Formula & Symmetry & System & Theory & Result & experimental value \\
\hline
Ba₃CaO₁₀RuSn₂ & No. 2 & (001) facet & r²SCAN & adsorption energy of intact H₂O (r²SCAN) -1.36 eV & - \\
BCo₂Fe & No. 62 & (010) facet & r²SCAN & surface energy 2.80 J/m2 & - \\
AsGa₄In₃O₁₃ & No. 148 & (0001) facet & band alignment in G0W0 (on r2SCAN's bands) & IP (G0W0) 11.03 eV; electron affinity χ of the lowest-energy surface from G_0W_0 7.71 eV & - \\
Bi₁₁GdGe₁₂Te₃₆ & No. 5 & - & HSE06 & computed band gap 0.92 eV & - \\
Hf₂Pb₂S₇Sr & No. 36 & (100) facet & r²SCAN & surface energy 0.16 J/m2 & - \\
BiMg2HgAl5Te9 & P1 & Br on Te's site & the study of a defect in HSE06 (with r2SCAN+rVV10's lattice and size correction) & bromine donor binding energy below the conduction band edge with the HSE06 hybrid functional 0.93 eV; HSE06 defect acceptor level above the VBM 1.45 eV; HSE06 trap depth of the deepest defect level, relative to the nearest band edge 0.93 eV & - \\
GdYGa18B4N24 & P1 & - & r²SCAN & modulus of rigidity 104 GPa; elastic modulus (E) 266 GPa & - \\
AsLaO₄ & No. 141 & - & r²SCAN & enthalpy of formation -2.59 eV per atom & AsLaO4 (P21/c): formation enthalpy = -1556.9 kJ/mol (298 K) \\
K16Sr2Mg9NF35 & Imm2 & - & r2SCAN+rVV10 & enthalpy of formation -3.37 eV per atom & - \\
La₃Ni₄Th & No. 156 & - & r²SCAN & modulus of rigidity 6 GPa; elastic modulus (E) 17 GPa & - \\
H₆MgS₁₄Sc₈Se₂ & No. 5 & - & DD-r2SCANH with spin-orbit coupling & bandgap difference (lowest direct − fundamental, DD-r2SCANH) 0.00 eV & - \\
Co₄Fe & No. 87 & - & r²SCAN & magnetization M 2.10 Bohr magnetons per atom & Fe0.2Co0.8 (alloy): saturation moment per atom = 1.95 μB \\